Computed values

cubic intermetallic RhIn2 (No. 225) by r2SCAN-L -> mean Fermi speed 8.314 10⁵ m/s, E − E(I4/mcm) 11.17 meV/atom
tetragonal intermetallic MgWRh2 (No. 123), biaxial ε_∥ = +3%, (100) plane by LDA (remark: doubtful) -> mean Fermi speed 4.795 10⁵ m/s
rhombohedral intermetallic AgCuAl2 (No. 160) by revTPSS (remark: doubtful) -> mean Fermi speed 7.561 10⁵ m/s
rhombohedral intermetallic Sr2RhZn (No. 160) by r2SCAN (remark: doubtful) -> mean Fermi speed 4.362 10⁵ m/s
dhcp Pd (No. 194) by BEEF-vdW -> mean Fermi speed 2.110 10⁵ m/s, energy relative to the face-centred cubic (fcc) structure 12.83 meV/atom
Hf2ZrRh (P4/mmm) by HSE06 (remark: doubtful) -> mean Fermi speed 4.970 10⁵ m/s
hexagonal iridium carbide IrC (No. 194), constrained to the IrB lattice by HSE06 (remark: doubtful) -> mean Fermi speed 3.977 10⁵ m/s
cubic hafnium silicide Hf3Si (No. 221) by LDA -> mean Fermi speed 3.781 10⁵ m/s
tetragonal intermetallic MgCuAl (No. 107), constrained to the MgZnAl lattice by r2SCAN (remark: doubtful) -> mean Fermi speed 10.14 10⁵ m/s
L12 Pt3Ag (Pm-3m) by LAK -> mean Fermi speed 4.078 10⁵ m/s
cubic intermetallic Ta2WTi (No. 225), constrained to the Ta2WRu lattice by r2SCAN (remark: doubtful) -> mean Fermi speed 4.960 10⁵ m/s
rhombohedral yttrium indium sulfide Y2InS (No. 166) by LDA (VWN) (remark: doubtful) -> mean Fermi speed 4.247 10⁵ m/s
tetragonal intermetallic Au3Cu (No. 123) by HSE06 (remark: doubtful) -> mean Fermi speed 13.49 10⁵ m/s
AlC2 (P6/mmm), on the lattice of AlB2 by HSE06 -> mean Fermi speed 9.200 10⁵ m/s
tetragonal intermetallic AgLa2Y (No. 123) by r2SCAN (remark: doubtful) -> mean Fermi speed 2.907 10⁵ m/s
rhombohedral intermetallic Ba2CoGa (No. 160) by MS-B86bl (remark: doubtful) -> mean Fermi speed 1.951 10⁵ m/s